Simulation summary

r2SCAN+rVV10 gives GeBiS (C2/m) a density of 6.455 g/cm³, a mean distance to the nearest neighbour of 2.425 Å, a lattice constant a of 14.73 Å, a lattice constant b of 3.343 Å, a lattice constant c of 7.130 Å and a β of the conventional cell of 113.2 °.
DFT-r2SCAN predicts that Sr2ZrTaO6 (Fm-3m, cubic) has a density of 6.598 g/cm³, a mean distance to the nearest neighbour of 2.187 Å, a lattice constant a of 8.179 Å and a mean distance from the Sr site to its 12 nearest neighbours of 2.892 Å.
DFT-PBEsol gives KTaO2 (P63/mmc) a density of 8.430 g/cm³, a mean distance to the nearest neighbour of 2.259 Å, a lattice constant a of 2.989 Å, a lattice constant c of 12.84 Å and a mean distance from the K site to its 6 nearest neighbours of 2.586 Å.
DFT-r2SCAN predicts that ordered Zr0.5Ti0.5FeIrSi (P-4m2, tetragonal) has a density of 10.59 g/cm³, a mean distance to the nearest neighbour of 2.567 Å, a lattice constant a of 4.053 Å, a lattice constant c of 6.597 Å and a mean distance from the Si site to its 8 nearest neighbours of 2.615 Å.
DFT-r2SCAN gives SrAu2 (P6/mmm, hexagonal) (remark: doubtful) a density of 10.44 g/cm³.
DFT-PBEsol gives FrAg3S2 (P-3m1) a density of 5.464 g/cm³, a mean distance to the nearest neighbour of 2.580 Å, a lattice constant a of 5.836 Å, a lattice constant c of 6.292 Å and a mean distance from the Ag site to its 2 nearest neighbours of 2.359 Å.
DFT-PBEsol predicts that PdMn (P4/mmm) has a density of 9.609 g/cm³, a mean distance to the nearest neighbour of 2.671 Å and a mean distance from the Pd site to its 12 nearest neighbours of 2.705 Å.
DFT-PBEsol gives CrFeSi2 (Fm-3m, cubic) a density of 6.247 g/cm³, a mean distance to the nearest neighbour of 2.419 Å, a lattice constant a of 5.587 Å and a mean distance from the Cr site to its 8 nearest neighbours of 2.419 Å.
r2SCAN+D3(BJ) predicts that C16H11BrO (P1) has a density of 1.676 g/cm³, a mean distance to the nearest neighbour of 1.174 Å, a lattice constant a of 3.859 Å, a lattice constant b of 6.466 Å, a lattice constant c of 12.29 Å and a mean distance from the Br site to its first shell of neighbours of 1.896 Å.
DFT-r2SCAN predicts that CaYB2S6 (R-3, rhombohedral) has a density of 2.496 g/cm³, a mean distance to the nearest neighbour of 2.004 Å, a lattice constant a of 6.159 Å, a lattice constant c of 20.84 Å and a mean distance from the S site to its first shell of neighbours of 1.807 Å.
DFT-r2SCAN predicts that In2CoNiBi2 (R3m, rhombohedral) has a density of 9.938 g/cm³, a mean distance to the nearest neighbour of 2.734 Å, a lattice constant a of 4.489 Å, a lattice constant c of 21.98 Å and a mean distance from the Bi site to its first shell of neighbours of 2.924 Å.
DFT-r2SCAN gives Ca2Ni3CuSnSi (P3m1, trigonal) a density of 5.216 g/cm³, a mean distance to the nearest neighbour of 2.526 Å, a lattice constant a of 4.173 Å, a lattice constant c of 9.848 Å and a mean distance from the Sn site to its 6 nearest neighbours of 2.445 Å.
DFT-r2SCAN gives HfV4Mo (Cmmm, orthorhombic) a density of 8.787 g/cm³, a mean distance to the nearest neighbour of 2.550 Å, a lattice constant a of 4.445 Å, a lattice constant b of 13.05 Å, a lattice constant c of 3.115 Å and a mean distance from the Hf site to its 14 nearest neighbours of 2.932 Å.
DFT-HSE06 gives spinel zinc gallium oxide (-0.8% uniaxial strain along [001]) a density of 6.140 g/cm³, a mean distance to the nearest neighbour of 1.981 Å, a shortest distance from Zn to its first shell of neighbours of 1.980 Å, a longest distance from Zn to its first shell of neighbours of 1.980 Å and a mean transverse strain of 0.315 %. Experiment gives unstrained ZnGa2O4 (Fd-3m) a density of 6.1544 g/cm³.
DFT-r2SCAN predicts that TaMoRuNi5 (Pmm2, orthorhombic) has a density of 11.33 g/cm³, a mean distance to the nearest neighbour of 2.542 Å, a lattice constant a of 3.632 Å, a lattice constant b of 3.736 Å, a lattice constant c of 7.251 Å and a mean distance from the Ni site to its 12 nearest neighbours of 2.589 Å.
DFT-PBEsol gives NaAlSSe (R3m, rhombohedral) a density of 3.471 g/cm³, a mean distance to the nearest neighbour of 2.581 Å, a lattice constant a of 3.636 Å, a lattice constant c of 20.18 Å and a mean distance from the Al site to its 6 nearest neighbours of 2.504 Å.
DFT-HSE06 gives Cs3LuF6 (Fm-3m, cubic) a density of 4.668 g/cm³, a mean distance to the nearest neighbour of 2.487 Å, a lattice constant a of 9.928 Å and a mean distance from the Lu site to its 6 nearest neighbours of 2.142 Å.
DFT-r2SCAN predicts that PdCu2Zn2 (R-3m, rhombohedral) has a density of 9.306 g/cm³, a mean distance to the nearest neighbour of 2.528 Å, a lattice constant a of 4.140 Å, a lattice constant c of 13.14 Å and a mean distance from the Cu site to its 14 nearest neighbours of 2.734 Å.
DFT-PBEsol predicts that ordered Hf0.5Zr0.5TiVRu (P-4m2, tetragonal) (remark: not the ground state) has a density of 8.790 g/cm³, a mean distance to the nearest neighbour of 2.733 Å, a lattice constant a of 4.472 Å, a lattice constant c of 6.322 Å and a mean distance from the V site to its 8 nearest neighbours of 2.738 Å.
DFT-HSE06 predicts that Pb3MgS4 (Cmmm, orthorhombic) has a density of 6.598 g/cm³, a mean distance to the nearest neighbour of 2.818 Å, a lattice constant a of 8.230 Å, a lattice constant b of 11.58 Å, a lattice constant c of 4.090 Å and a mean distance from the Pb site to its 6 nearest neighbours of 2.953 Å.
DFT-PBEsol predicts that Ni2Co3Ru5 (Amm2, orthorhombic) (Amm2 order with 50% unlike pairs) has a density of 11.21 g/cm³, a mean distance to the nearest neighbour of 2.510 Å, a lattice constant a of 3.646 Å, a lattice constant b of 3.646 Å and a lattice constant c of 17.82 Å.
DFT-r2SCAN gives BaPdRhGe2 (F222, orthorhombic) (F222 order) a density of 7.423 g/cm³, a mean distance to the nearest neighbour of 2.643 Å, a lattice constant a of 6.299 Å, a lattice constant b of 11.93 Å and a lattice constant c of 17.57 Å.
DFT-r2SCAN predicts that ordered Hg0.2Mg0.4Zn0.4S0.2Te0.8 (P1, triclinic) has a density of 5.191 g/cm³, a mean distance to the nearest neighbour of 2.562 Å, a lattice constant a of 7.556 Å, a lattice constant b of 7.586 Å, a lattice constant c of 11.55 Å and a mean distance from the Mg site to its 4 nearest neighbours of 2.691 Å.
DFT-r2SCAN gives Sc2RuCu (Fm-3m, cubic) a density of 6.392 g/cm³, a mean distance to the nearest neighbour of 2.780 Å, a lattice constant a of 6.419 Å and a mean distance from the Ru site to its 8 nearest neighbours of 2.780 Å.